At the rVV10 level, an isolated sheet of Ca2CdI6 (space group C2/m) (number of layers: 1) shows a conduction band minimum below the vacuum level of 4.0 eV. According to optB86b-vdW, the (11-20) face of BGa4P5 (space group R3m) (7.4 Å thin film) has a conduction band minimum below the vacuum level of 4.4 eV.